DFT results

According to PBEsol+DMFT, Nb3SeS (No. 63) has a largest lasting moment of a d shell in the paramagnet of 0.084 μB, a largest instantaneous moment of a d shell of 1.709 μB and a mass enhancement of the quasiparticles of 1.094.
At the PBEsol+DMFT level, Al3CoSc3Ge2 (No. 189) shows a largest lasting moment of a d shell in the paramagnet of 0.077 μB, a largest instantaneous moment of a d shell of 1.377 μB and a mass enhancement of the quasiparticles of 1.066.
At the PBEsol+DMFT level, cubic CaVO3 (Pm-3m) shows a largest lasting moment of a d shell in the paramagnet of 0.333 μB, a largest instantaneous moment of a d shell of 1.569 μB and a mass enhancement of the quasiparticles of 1.571.
According to PBEsol+DMFT, Co3Mn2Si (No. 65) ((001) biaxial strain, ε = -3%) has a largest lasting moment of a d shell in the paramagnet of 3.305 μB and a largest instantaneous moment of a d shell of 3.515 μB.
According to PBEsol+DMFT, InCo3Mn2 (No. 65) (constrained to the Mn2Co3Al lattice) has a largest lasting moment of a d shell in the paramagnet of 3.070 μB and a largest instantaneous moment of a d shell of 3.330 μB.
According to PBEsol+DMFT, AlNiTlF6 (No. 149) ((0001) biaxial strain, ε = +3.6%) has a largest lasting moment of a d shell in the paramagnet of 1.941 μB and a largest instantaneous moment of a d shell of 1.956 μB.
According to PBEsol+DMFT, Ga4Pd2Sc (No. 166) has a largest lasting moment of a d shell in the paramagnet of 0.009 μB, a largest instantaneous moment of a d shell of 0.781 μB and a mass enhancement of the quasiparticles of 1.008.
According to PBEsol+DMFT, ZnCuIrRu (No. 216) has a largest lasting moment of a d shell in the paramagnet of 0.275 μB, a largest instantaneous moment of a d shell of 1.554 μB and a mass enhancement of the quasiparticles of 1.179.
At the PBEsol+DMFT level, MnRuBr6 (C2/m) (on the lattice of CuRuBr6) shows a largest lasting moment of a d shell in the paramagnet of 4.808 μB and a largest instantaneous moment of a d shell of 4.827 μB.
At the PBEsol+DMFT level, Ni2GaS3 (Cc) shows a largest lasting moment of a d shell in the paramagnet of 0.354 μB, a largest instantaneous moment of a d shell of 1.089 μB and a mass enhancement of the quasiparticles of 1.873.
At the PBEsol+DMFT level, InTi3O (No. 63) shows a largest lasting moment of a d shell in the paramagnet of 0.246 μB, a largest instantaneous moment of a d shell of 1.651 μB and a mass enhancement of the quasiparticles of 1.311.
According to PBEsol+DMFT, Mn6Te5S (R32) (remark: not the ground state) has a largest lasting moment of a d shell in the paramagnet of 3.587 μB and a largest instantaneous moment of a d shell of 3.725 μB.
According to PBEsol+DMFT, CrTi3CN (No. 38) (constrained to the Ti3MoCN lattice) has a largest lasting moment of a d shell in the paramagnet of 0.744 μB, a largest instantaneous moment of a d shell of 2.155 μB and a mass enhancement of the quasiparticles of 1.609.
At the PBEsol+DMFT level, TiBeCdSe4 (No. 82) shows a largest lasting moment of a d shell in the paramagnet of 0.000 μB and a largest instantaneous moment of a d shell of 1.475 μB.
According to PBEsol+DMFT, CuPt4CoRu2 (No. 123) ((001) biaxial strain, ε = -0.5%) has a largest lasting moment of a d shell in the paramagnet of 1.250 μB, a largest instantaneous moment of a d shell of 1.800 μB and a mass enhancement of the quasiparticles of 1.988.
According to PBEsol+DMFT, Mo2WS2Se4 (No. 8) has a largest lasting moment of a d shell in the paramagnet of 0.052 μB and a largest instantaneous moment of a d shell of 1.751 μB.